Calculated properties

crystal & space group & theory & r²SCAN work of adhesion Wad with MgO(001) [J m⁻²] & interfacial energy γ with the (001) surface of MgO calculated using the r2SCAN functional [J m⁻²] & wetting ratio on MgO(001) (r2SCAN) \\
\hline
Cu3Sn & P63/mmc & DFT-r2SCAN & 0.21 & 1.82 & 0.11 \\